Calculated properties

crystal  case  method  remark  quadrupole coupling C_Q of ⁶⁷Zn [MHz]
reduced-density amorphous InGaZnO₄ (ρ = 5.53 g cm⁻³)  Zn atom (bonded to 4 O; to 5 O without the defect; 3.12 Å from the defect) at an O vacancy (charge +2; the missing O was bonded to 2 In and 1 Ga; nearest metals In at 2.5 Å, Ga at 3.0 Å, In at 3.0 Å, Zn at 3.1 Å and In at 3.3 Å)  HSE06 on r²SCAN geometries  such values missed their lab check; a learned potential made the glass  25.9
amorphous indium-zinc oxide (1:3 In:Zn)  Zn atom (bonded to 4 O at 2.00 to 2.11 Å), no defects, quench #4  HSE06 on r²SCAN geometries  such values missed their lab check; a learned potential made the glass  -18.3